Calculated properties

## PbO(100) (space group P2_12_12_1, No. 19), film thickness 7.9 Å
r²SCAN+rVV10 results
surface energy σ: 0.52 J m⁻²

## Pt6Cu5Sb(001) (space group Immm, No. 71), film thickness 5.9 Å
r²SCAN+SOC results
remark: doubtful: it includes the strain energy of another functional's geometry
surface energy σ: 2.11 J m⁻²

## TaWCo4(10-10) (space group P6_3mc, No. 186), film thickness 4.0 Å
r²SCAN+rVV10 results
surface energy σ: 3.08 J m⁻²

## CdHg3ZnTe5 (space group R3m), (11-20) surface, 6.8 Å film
DFT (PBEsol) results
surface energy σ: 0.22 J m⁻²